Computed values

rhombohedral TiSnPtS₆ in R3, +2.4% (0001) biaxial strain, out-of-plane dimension fixed; HSE06+D3(BJ); lowest q = 0 optical phonon frequency ν_opt (minus sign if imaginary) 39.11 cm-1
C15b MgCu₄Sn; PET-OMAD-S (machine-learned potential); lowest q = 0 optical phonon frequency ν_opt (minus sign if imaginary) 69.65 cm-1
tetragonal RbNaZnSe₂ in I-4m2; PET-OMat-S (machine-learned potential); lowest q = 0 optical phonon frequency ν_opt (minus sign if imaginary) 42.76 cm-1
tetragonal MgLa₂Y in P4/mmm; HSEsol; lowest q = 0 optical phonon frequency ν_opt (minus sign if imaginary) -42.43 cm-1
orthorhombic RaAlInTe₄ in I222, +2.4% strain along [100], no Poisson relaxation; HSE06; lowest q = 0 optical phonon frequency ν_opt (minus sign if imaginary) 26.30 cm-1
tetragonal PbSiGe₆ in I-4, +1% (001) biaxial strain; GFN1-xTB (tight binding); lowest q = 0 optical phonon frequency ν_opt (minus sign if imaginary) 50.84 cm-1
GaAlP2 in P-4m2; PBEsol; lowest q = 0 optical phonon frequency ν_opt (minus sign if imaginary) 116.5 cm-1; mean phonon thermal conductivity κph at a temperature of 300 K 46.50 W/m-K; phonon thermal conductivity perpendicular to the c-axis at 300 K 49.78 W/m-K; lattice thermal conductivity in the c direction at 300 K 39.95 W/m-K; average lattice thermal conductivity of the isotopically pure crystal at 300 K 47.58 W/m-K
rhombohedral Ge₇STe₆ in R-3m; PBEsol; lowest q = 0 optical phonon frequency ν_opt (minus sign if imaginary) -96.05 cm-1
tetragonal CeSnO₄ in P4/mmm, -4.5% (001) biaxial strain; PBEsol; lowest q = 0 optical phonon frequency ν_opt (minus sign if imaginary) -309.2 cm-1
monoclinic MnPt₂Ni₂ in C2/m; r2SCAN (remark: not the ground state); lowest q = 0 optical phonon frequency ν_opt (minus sign if imaginary) 117.2 cm-1
Mg2HgZnSe4 in I-42m; PET-MAD-S 1.6+D3(BJ) (machine-learned potential); lowest q = 0 optical phonon frequency ν_opt (minus sign if imaginary) 39.13 cm-1
trigonal InAl₃Sb₂P₂ in P3m1, uniaxial strain ∥ [1-100]: +1.5%; HSE06; lowest q = 0 optical phonon frequency ν_opt (minus sign if imaginary) 42.85 cm-1
cubic KLi₂Sb in Fm-3m; PBEsol; lowest q = 0 optical phonon frequency ν_opt (minus sign if imaginary) 124.2 cm-1; mean phonon thermal conductivity κph at a temperature of 300 K 1.751 W/m-K; average electronic part of the relative permittivity 8.282; isotropically averaged refractive index n(λ → ∞) 2.878; birefringence Δn (ne − no) 0.000
orthorhombic MgSc₂In in Pmmm; r2SCAN; lowest q = 0 optical phonon frequency ν_opt (minus sign if imaginary) 120.6 cm-1; electron-phonon coupling strength λ 0.255; mean free path le of conduction electrons at 300 K 6.961 nm
K3Cu3P2 in R-3m; r2SCAN+D4; lowest q = 0 optical phonon frequency ν_opt (minus sign if imaginary) 83.68 cm-1; average electronic part of the relative permittivity 6.896; isotropically averaged refractive index n(λ → ∞) 2.626
rhombohedral Sc₂SbSe in R-3m; SOGGA; lowest q = 0 optical phonon frequency ν_opt (minus sign if imaginary) 145.8 cm-1
tetragonal SrLa₂S₂H₄ in I4/mmm, in the unit cell of SrAc₂S₂H₄; PBEsol+D3(BJ)+SOC; lowest q = 0 optical phonon frequency ν_opt (minus sign if imaginary) 73.91 cm-1
cubic ZrIrZnIn in F-43m, +2% strain along [110], no Poisson relaxation; PBEsol; lowest q = 0 optical phonon frequency ν_opt (minus sign if imaginary) 88.15 cm-1
CrB-type YCo in Cmcm; SevenNet-l3i5 (machine-learned potential); lowest q = 0 optical phonon frequency ν_opt (minus sign if imaginary) 85.70 cm-1
monoclinic SiO₂ in C2; r2SCAN; lowest q = 0 optical phonon frequency ν_opt (minus sign if imaginary) 49.07 cm-1; average electronic part of the relative permittivity 1.976; isotropically averaged refractive index n(λ → ∞) 1.406; vs experiment: SiO2 (amorphous): electronic permittivity = 2.13, refractive index = 1.46 (infrared)
orthorhombic SrCaMg₄Al₂Sn₂ in Amm2; r2SCAN; lowest q = 0 optical phonon frequency ν_opt (minus sign if imaginary) 72.86 cm-1
orthorhombic V₂CuGa in Pmmm; PET-MAD-S 1.6 (machine-learned potential); lowest q = 0 optical phonon frequency ν_opt (minus sign if imaginary) 127.9 cm-1
cubic ZrMoZn₄ in F-43m; HSEsol; lowest q = 0 optical phonon frequency ν_opt (minus sign if imaginary) 100.6 cm-1
MoV3C4 in Pmm2; GFN1-xTB (tight binding); lowest q = 0 optical phonon frequency ν_opt (minus sign if imaginary) 78.52 cm-1
orthorhombic SiC in I2₁2₁2₁, pressure: 10 GPa; r2SCAN; lowest q = 0 optical phonon frequency ν_opt (minus sign if imaginary) 245.4 cm-1
MgCoGe in P4/nmm, -0.75% biaxial strain in the (001) plane; r2SCAN; lowest q = 0 optical phonon frequency ν_opt (minus sign if imaginary) 148.0 cm-1
orthorhombic AuRhF₄ in Cmmm; optB88-vdW (remark: doubtful: it relaxed to a cell whose proportions differ from the given one's by over 8%); lowest q = 0 optical phonon frequency ν_opt (minus sign if imaginary) -78.24 cm-1
trigonal TiSnTaSe₆ in P3m1, -2% (10-10) biaxial strain; r2SCAN+D3(BJ); lowest q = 0 optical phonon frequency ν_opt (minus sign if imaginary) 22.41 cm-1
wolframite InTaO4 in P2/c, +0.5% uniaxial strain along [010]; PBEsol; lowest q = 0 optical phonon frequency ν_opt (minus sign if imaginary) 104.7 cm-1; average electronic part of the relative permittivity 4.954; isotropically averaged refractive index n(λ → ∞) 2.226
tetragonal Li₇O₂I₃ in I4/mmm; PET-OMat-S (machine-learned potential); lowest q = 0 optical phonon frequency ν_opt (minus sign if imaginary) 41.37 cm-1; mean phonon thermal conductivity κph at a temperature of 300 K 1.384 W/m-K; phonon thermal conductivity perpendicular to the c-axis at 300 K 1.927 W/m-K; lattice thermal conductivity in the c direction at 300 K 0.298 W/m-K; average lattice thermal conductivity of the isotopically pure crystal at 300 K 1.388 W/m-K
trigonal InGeCrF₆ in P3; rVV10; lowest q = 0 optical phonon frequency ν_opt (minus sign if imaginary) 53.47 cm-1
tetragonal K₄H₃F in I4/mmm, pressure: 1.5 GPa; PBEsol; lowest q = 0 optical phonon frequency ν_opt (minus sign if imaginary) 87.22 cm-1; average electronic part of the relative permittivity 2.660; isotropically averaged refractive index n(λ → ∞) 1.631; birefringence Δn (ne − no) -0.005